{"formula": "Sc2O3", "sg": "R-3c, #167", "xc": "HSE06", "calculated band gap [eV]": 6.03, "measured": "Sc2O3 (cubic, Ia-3): band gap = 6.0 eV"}
{"formula": "layered perovskite Ti2Nd2O7", "xc": "r2SCAN+U", "remark": "4f levels left out", "calculated band gap [eV]": 3.49}
{"formula": "ZnO2H2", "sg": "P2_12_12_1, #19", "xc": "HSE06", "calculated band gap [eV]": 4.93}
{"formula": "Na6Ca3U2O12", "sg": "C2", "xc": "HSE06", "calculated band gap [eV]": 3.79}